Simulation summary

formula  system  functional  remark  minimum principal value of the onsite force-constant tensor Φ$_{ii}$ of the silicon atom [eV/Å²]  intermediate principal value of the onsite force-constant tensor Φ$_{ii}$ of the silicon atom [eV/Å²]  maximum principal value of the onsite force-constant tensor Φ$_{ii}$ of the silicon atom [eV/Å²]
alpha-GaN  Si on the N site, charge state q = 0, spin S = 1/2  PBEsol  from a small supercell, whose images affect the defect strongly  14.0  17.5  21.0